hexagonal gallium mononitride, B$_\text{Ga}$–Sc$_\text{Ga}$ center, charge +1, spin 1/2, about Cs symmetry, nucleus: Ga with 4 N at 1.92 to 1.96 Å, 1.96 Å from the atom with the most spin | DD-PBE0 on HSE06 geometries (remark: the isotropic part lacks core polarization) | isotropic ⁶⁹Ga hyperfine coupling a -88.5 MHz | axial ⁶⁹Ga hyperfine coupling b (A∥ = a + 2b) 2.96 MHz
monoclinic gallium sesquioxide, point defect Au$_\text{Ga}$, charge +1, spin 1/2, on the Ga site with 6 O at a mean 2.00 Å, about C1 symmetry, nucleus: Ga with 6 O at 1.91 to 2.19 Å, 3.17 Å from the atom with the most spin | DD-PBE0 on HSE06 geometries (remark: the isotropic part lacks core polarization) | isotropic ⁶⁹Ga hyperfine coupling a -21.7 MHz | axial ⁶⁹Ga hyperfine coupling b (A∥ = a + 2b) 0.27 MHz